Ge(100)-(2×1) with one SH and one H on each dimer, all SH on the same side of the dimer row, etch step (*Ge)2(*GeH)Ge(SH) + H2O(g) + H2O(g) → (*Ge)2(*GeH)Ge(OH) + H2O(g) + H2S(g) (H2O replacing SH, with a second H2O as the proton's relay), at a site where one Ge atom starts bonded to S at 2.26, Ge at 2.45, Ge at 2.46, Ge at 2.50 Å, 1.28 nm² cell / r²SCAN+rVV10 / ΔE_ZPE for the barrier measured from the adsorbed state -0.13 eV / zero-point vibrational energy correction to the TS energy, with separated reactants as the zero of energy 0.06 eV / zero-point correction to the co-adsorption energy of both molecules before reaction 0.19 eV / zero-point energy correction to the reaction energy, from separated reactants to separated products -0.06 eV
In–N bond cleavage in InF2(H2O)-NHIn(OH)2(H2O) (a cluster model of InN) by HCl in aqueous solution, 3 further explicit waters, etchant at 1 mol/L, its parts already together, a path on which the metal first binds the new group / ωB97M-V/C-PCM//B3LYP-D4 (remark: this method missed its lab check; the metal has fewer neighbors than in many solids, so may react far more easily than its film; the metal may hold too few waters; ωB97M-V's barriers on metals are below measured ones; forms with a further bridge, which can be much lower, were left out) / largest free energy barrier at 25 °C measured from the reactants or any preceding minimum 80.3 kJ/mol / common logarithm of the transition-state theory (TST) rate per bond per second with 1 molar pre-associated etchant at 25 °C -1.3
NH2/H-terminated AlN(10-10) (one NH2 on each top-layer Al, one H on each top-layer N), surface N atom (bonded to 2 H and Al, and to Zr of the adsorbate; donating an H bond to N; 0.1 Å above the adsorbate-free surface's top heavy atom) beside the adsorbed product of the step N-H* + ZrCp(NMe2)3 → N-Zr(C5H5)(NMe2)2* + HNMe2, coverage 1.08 per nm² / HSE06 ΔSCF on r²SCAN+rVV10 geometries (remark: its lab check passed, but had no case like this; the product may have lower forms) / N 1s BE (vs. E_vac of the adsorbate-free surface, one-point calibration to experiment) 402.13 eV / binding energy offset of the nitrogen 1s photoemission peak from the substrate's own peak 1.19 eV
Si DB with three C nearest neighbours near the interface of SiO2/4H-SiC, polar faces, 0.8 Å into the 4H-SiC from interface 1, the Si face, (0001), of 4H-SiC against SiO2, total charge -1, reaction: Si-H → bare Si + H in a nearby bond / HSE06 (remark: one path at one site in one model; the climb out of an intermediate well exceeds this barrier; more than one step, with one saddle converged; this method missed its lab check) / reverse activation energy 0.14 eV
o-HfO2 [Pca21], Hf-site La neighboring Hf-site Mg, in its lowest form at each charge / HSE06 (remark: not checked against measurements) / relaxation volume in charge state -1 with the Fermi level at the valence band maximum 12.0 Å³ / V_rel (q = -1, EF = CBM) 10.6 Å³ / gradient of formation energy against tensile biaxial strain, (001) plane, charge -1, p-type limit (EF at VBM) -168 meV/% / strain derivative of the defect formation energy under uniaxial tension along [100], charge state -1, Fermi level at the VBM -47 meV/%
OsAl [Pm-3m], dissolved K, rich limits set by the pure elements or spontaneous vacancies, ignoring other compounds / PBEsol on r²SCAN geometries (remark: the same calculation in r2SCAN missed its lab check) / Os-rich equilibrium activation enthalpy of diffusion via V_Al, with its most stable site as the zero of energy 6.92 eV / equilibrium activation energy for diffusion by the Al vacancy mechanism, relative to its most stable site (Al-rich limit) 9.04 eV
zircon-type ZrSiO4, O-site F, charge 0, spin 1/2, about Cs symmetry, nucleus: O with 1 Si at 1.62 Å and 2 Zr at 2.12 to 2.19 Å, 2.12 Å from the atom with the most spin / HSE06 (remark: this charge is never the stable one) / isotropic ¹⁷O HFCC 4.68 MHz / axial component of the ¹⁷O hyperfine tensor, (A∥ − A_iso)/2 -1.66 MHz / e²qQ/h for ¹⁷O -2.43 MHz / electric field gradient asymmetry parameter 0.71 / net spin within the atom's Voronoi cell 0.035 electrons / net s-electron spin within the atom's projector augmented-wave sphere -0.001 electrons
planar-constrained hexagonal h-Zn0.67Mg0.33O doped with Si on 2.08% of cation sites and charge-balanced by 2.08% cation vacancies, stress-free, one quasi-random Zn30Mg16SiO48 cell / LDA (remark: not checked against measurements) / energy relative to the wurtzite phase 35.9 meV per formula unit
dimerized Si(100) (2×1) with a single Br chemisorbed on every dimer atom, one impact of a neutral 50 eV Ar atom, incident at 30° from the normal, on a line that passes 1.79 Å from Br 2.1 Å above the top and 1.40 Å from Si at the top, slab at 0 K, depths below the host's highest atom, negative above it / r²SCAN molecular dynamics (remark: one trajectory, not a mean) / substrate kinetic energy Ek at 26.7 fs 1.94 eV / substrate kinetic energy Ek at 31.2 fs 2.40 eV / substrate kinetic energy Ek at 47.9 fs 11.03 eV / substrate kinetic energy Ek at 192.5 fs 10.47 eV / substrate kinetic energy Ek at 322.7 fs 15.96 eV / substrate kinetic energy Ek at 418.1 fs 11.35 eV
the reaction Co(CO)3(NO)* → Co(CO)3* + NO* on Si-terminated CoSi2(111) precovered with 8.1 Cl per nm², 1.12 nm² cell / r²SCAN+rVV10//rev-vdW-DF2 (remark: the same calculation in rev-vdW-DF2 missed its lab check on clean surfaces' barriers; the surface itself rearranges; only an estimate, as no saddle converged) / activation barrier relative to the adsorbed reactant 2.35 eV / transition-state energy relative to the gas-phase reactant 2.00 eV
P-4m2 InAlP2 doped with 3.4×10^20 cm^-3 Se on P sites (1.56% substitution), ordered alloy, periodic array of neutral dopants, at the undoped r2SCAN lattice, no spin-orbit coupling / TASK on r²SCAN geometries (remark: not checked against measurements) / ratio of doped to pristine band group velocity at the Fermi level, with supercell folding corrected for 1 / retained spectral weight (unfolded band, Fermi surface) 92 % / Se contribution to the band at the Fermi level 1.5 % / site-projected band weight at the Fermi surface (replaced atom, before doping) 0.7 %
4H-SiC [P63mc], C-site Cl neighboring Si-site vanadium, in its lowest form at each charge / HSE06 (remark: the spin is unsure; not checked against measurements) / hydrostatic strain-induced shift in formation energy for charge state q = +1 at ΔV/V = -1.5%, with EF at the valence band maximum 328 meV / hydrostatic strain-induced shift in formation energy for charge state q = +1 at ΔV/V = +1.5%, with EF at the valence band maximum -324 meV / formation enthalpy change of the defect in charge state +1 with -2% equibiaxial strain in the (001) plane, Fermi energy at the valence-band edge 1068 meV / formation enthalpy change of the defect in charge state +1 with +2% equibiaxial strain in the (001) plane, Fermi energy at the valence-band edge -930 meV / formation energy at -1% strain under [100] uniaxial stress relative to the unstrained crystal, charge state +1, energetically most favourable orientation, Fermi level at the valence band maximum 249 meV / formation energy at +1% strain under [100] uniaxial stress relative to the unstrained crystal, charge state +1, energetically most favourable orientation, Fermi level at the valence band maximum -178 meV
second intermediate in the cleavage of the Si–O bond of the SiO2 cluster model SiF3-OSi(OH)3 by HF2⁻ in aqueous solution, 4 further explicit waters, etchant at 1 mol/L, associative path; at this point: adduct / B3LYP-D4/C-PCM / silicon–oxygen separation along the bond to the leaving group 1.739 Å
gaseous AsOI, name: iodooxoarsenic / binary-encounter-Bethe (BEB) theory on Hartree-Fock orbitals with an ωB97M-V threshold (remark: this method missed its lab check) / σ_max (total electron-impact ionization) 9.68 Å²
the reaction Al(hfac)Cl* → AlCl* + hfac* on Al/Cu-terminated θ-CuAl2(101), hfac: hexafluoroacetylacetonate / harmonic transition-state theory on optB88-vdW//rev-vdW-DF2 (remark: the same calculation in rev-vdW-DF2 missed its lab check on barriers; the surface itself rearranges; the saddle has no imaginary mode on a rigid slab) / log10 of the reverse reaction rate per site in s⁻¹ at unit coverages and 300 °C 8.3
reaction Ni(tmeda)(C2H4)Cl* → Ni(tmeda)Cl* + C2H4* on Ni(111), tmeda: tetramethylethylenediamine / harmonic transition-state theory on RPBE//rev-vdW-DF2 (remark: the path may rise further; only an estimate, as no saddle converged; further bonds break past the saddle) / log10 of the forward rate coefficient in s⁻¹ at 200 °C 13.0 / log10 of the forward rate coefficient in s⁻¹ at 300 °C 13.1 / log10 of the forward rate coefficient in s⁻¹ at 400 °C 13.1 / log10 of the reverse reaction rate per site in s⁻¹ at unit coverages and 300 °C 2.8
palladium interstitial in hydrogenated SiCN glass, 39 at.% hydrogen, charge +2, Fermi level at mid-gap, mean over cells' lowest sites / PBEsol on r²SCAN geometries (remark: not checked against measurements; the glass is a bond-switching model; the glass settled further in some cells) / solution energy relative to bulk Pd 3.72 eV / dissolution energy with respect to a free Pd atom -0.73 eV
interstitial nitrogen beneath the stepped Ir(211) surface, the most weakly bound atom of an adsorbed layer of 9.6 N atoms/nm² (7 per cell), with the others left on the surface, most stable site 2.15 to 4.3 Å deep / r²SCAN+rVV10 on rescaled rev-vdW-DF2 geometries (remark: the same calculation in rev-vdW-DF2 missed its lab check on pure metals; reference state: metastable, as a structure with two adatoms bonded lies lower) / energy relative to the adsorbed state N* 1.45 eV
reaction Mo(N(CH3)2)* → Mo* + N(CH3)2* on Mo/Si-terminated tetragonal MoSi2(110) / harmonic transition-state theory on optB88-vdW//rev-vdW-DF2 (remark: the same calculation in rev-vdW-DF2 missed its lab check on barriers) / log10 of the forward rate coefficient in s⁻¹ at 200 °C 1.8 / log10 of the forward rate coefficient in s⁻¹ at 300 °C 3.6 / log10 of the forward rate coefficient in s⁻¹ at 400 °C 4.9 / log10 of the reverse reaction rate per site in s⁻¹ at unit coverages and 300 °C 8.7
hydrogenated a-C containing 36 atom % H (C96H54 supercell), reaction C-C + HBr → C-Br + H-C of one molecule with one C-C bond, at one 1.57 Å bond picked as typical, with the attacked C bonded to 1 H and 3 C, and the leaving C to 4 C at angles of 98°, 104° and 121° to the bond / r²SCAN+rVV10 (remark: this method missed its lab check on reaction energies; the glass is a bond-switching model; the product is barely a minimum) / reaction Gibbs energy at 25 °C and 1 bar partial pressure of each gas 4.76 eV / reaction Gibbs energy at 400 °C and 1 bar partial pressure of each gas 5.40 eV / reaction Gibbs energy at 900 °C and 1 bar partial pressure of each gas 6.23 eV
bare Pd(111), surface Pd atom (bonded to 9 Pd, and to Cl of the adsorbate; level with the adsorbate-free surface's top heavy atom; one of 2 alike) beside reacted HCl (split into Cl (on Pd) and H (on Pd)), coverage 0.95 per nm² / r²SCAN+rVV10 (remark: other products may be lower) / shortest Pd–Pd bond length 2.69 Å / longest Pd-Pd bond distance 2.90 Å / surface–adsorbate Pd–Cl bond length 2.42 Å
gaseous SiH2(NCO), name: dihydrido(isocyanato)silicon / binary-encounter-Bethe (BEB) theory on G0W0 levels//ωB97X-D3(BJ) (remark: not checked against measurements) / electron-impact TICS at 10 eV 0.130 Å² / electron-impact TICS at 12 eV 0.397 Å² / electron-impact TICS at 15 eV 1.20 Å² / electron-impact TICS at 20 eV 2.99 Å² / electron-impact TICS at 30 eV 5.74 Å² / electron-impact TICS at 50 eV 8.02 Å²
bare θ-TaN(0001), ending in Ta, ordered monolayer of the amine C8H19N (R-NH2 → RNH2*, R = octyl), 4.48 molecules per nm², 1 per cell / rev-vdW-DF2 / gauche defect count of the molecular tails 0 per cell / average number of bonds anchoring the adsorbate to the surface 1 per molecule / molecule–substrate bond length d(N–Ta) 2.33 Å
reaction Ru(acac)2(CO)2(g) + 25/3 O3(g) → Ru(s) + 12 CO2(g) + 7 H2O(g), acac: acetylacetonate / rev-vdW-DF2 (remark: this method missed its lab check, putting depositions too far uphill) / ΔE_elec of reaction -62.18 eV / reaction free energy ΔG(T = 200 °C, pi = 1 bar for each gas) -68.28 eV / reaction free energy ΔG(T = 300 °C, pi = 1 bar for each gas) -69.59 eV / reaction free energy ΔG(T = 400 °C, pi = 1 bar for each gas) -70.88 eV
N substituting for O, with H added, near the a-HfO2/a-InGa3Zn2O8 interface, 0.6 Å into the amorphous InGa3Zn2O8 from interface 1 / HSE06 (remark: one site in one model; the passivant doesn't stay bonded at the defect) / integrated spin density in charge state +6 0.00 Bohr magnetons
HfSiO4 [I41/amd], Si-site P neighboring Hf-site Y, charge 0, C2v symmetry / RPBE at r²SCAN's lattice / mean separation of the defect's phosphorus atom from 4 neighbouring oxygen atoms 1.546 Å
V2N [P-31m], Fe on N's site, the lowest of the inequivalent sites, rich limits set by the pure elements or spontaneous vacancies, ignoring other compounds / PBEsol on r²SCAN geometries (remark: not checked against measurements) / solution energy of Fe under V-rich conditions, relative to bulk Fe 2.28 eV / solution energy of Fe under N-rich conditions, relative to bulk Fe 5.65 eV
a-Ga-Zn-O (cation ratio Ga:Zn = 1:5), Ga atom (bonded to 4 O; 3.71 Å from the defect) at an O vacancy with one H 2.3 Å away (charge -1; as H on metal; the missing O was bonded to 2 Ga and 1 Zn; the metals nearest to the vacant site are Ga at 1.6 Å, Ga at 1.8 Å, Zn at 2.5 Å, Zn at 2.9 Å and Zn at 3.3 Å) / HSE06 on r²SCAN geometries (remark: such values missed their lab check; a learned potential made the glass; metals trap two of the electrons, and in HSE06 such forms are almost never as stable as charge +1) / ⁷¹Ga quadrupole coupling C_Q (eQV_zz/h) 12.8 MHz
clean W(110) surface, C atom (bonded to 3 H and Si; one of 3 alike) of intact adsorbed SiMe3(NEt2), coverage 0.88 per nm² / r²SCAN ΔSCF on r²SCAN+rVV10 geometries (remark: not checked against measurements) / core-level C 1s binding-energy shift (relative to C bonded to 3 H and Si in gaseous SiMe3(NEt2), after adding the adsorbate-free surface's work function) -0.50 eV / initial-state part of the C 1s shift (relative to C bonded to 3 H and Si in gaseous SiMe3(NEt2), after adding the adsorbate-free surface's work function) 1.80 eV / final-state (screening) part of the C 1s shift (relative to C bonded to 3 H and Si in gaseous SiMe3(NEt2), after adding the adsorbate-free surface's work function) -2.30 eV
pristine Mo(110) after an uptake of 1.2 H atoms nm⁻², recoil ejection of MoH from the surface, kick along the outward normal to the group MoH as a whole with ligands that it shared with its neighbours, which has 10 Mo-Mo and 2 H-Mo bonds to the surface and whose Mo lies 1.11 Å below the highest atom, 0.84 nm² cell at 0 K / r2SCAN / average Mo-Mo bond length to the surface before the kick 2.87 Å / average H-Mo bond length to the surface before the kick 1.99 Å / pre-kick Mo-H bond length in the group 2.04 Å / pre-recoil total Bader charge of the fragment -0.37 e / Bader effective charge of the struck molybdenum atom before momentum transfer 0.07 e / mean Bader charge on the bonded Mo neighbors before the kick 0.02 e
clean GaN(10-10), strained by +1.5% in its plane, reaction Ga(CH3)3(g) → Ga(CH3)2* + CH3* (dissociative adsorption; Ga(CH3)2 goes to the N atom and CH3 to the Ga atom) at two bonded surface atoms (bare Ga and bare N), 1.35 nm² cell / r²SCAN+rVV10 (remark: this method missed its lab check on barriers; no saddle was found; the barrier from the intact adsorbed state is unknown) / activation barrier relative to the start of the reaction pathway 0.00 eV
hydroxylated hexagonal La2O3(0001) (10.0 OH/nm²), surface O atom (bonded to H and 2 La, and to Al of the adsorbate; 0.2 Å above the adsorbate-free surface's top heavy atom) beside the adsorbed product of the step O-AlCl2* + H2O → O-AlCl(OH)* + HCl (earlier: AlCl3 monomer binds at O-H and loses Cl as HCl), coverage 0.83 per nm² / HSE06 ΔSCF on r²SCAN+rVV10 geometries (remark: its lab check passed, but had no case like this; one of several forms of this termination; the surface is metastable, as it has a lower form; the product may have lower forms; a little less sure, as it converged slowly) / O 1s BE (vs. E_vac of the adsorbate-free surface, one-point calibration to experiment) 535.73 eV